First-principles data

Task: estimate the DFT (r2SCAN) result for a Zn atom (bonded to 4 O; to 5 O without the defect; 2.49 Å from the defect) at an O vacancy holding two H (charge 0; as two H on metals; the missing O was bonded to 2 In and 2 Zn; nearest metals In at 2.0 Å, Zn at 2.2 Å, In at 2.3 Å, Zn at 2.5 Å and Zn at 3.5 Å) in low-density a-InGaZnO₄ model with ρ = 5.53 g·cm⁻³ (remark: such values missed their lab check; a learned potential made the glass; the sign means little, as η is near 1).
Answer: quadrupole coupling C_Q of ⁶⁷Zn 15.6 MHz and field-gradient asymmetry η 0.95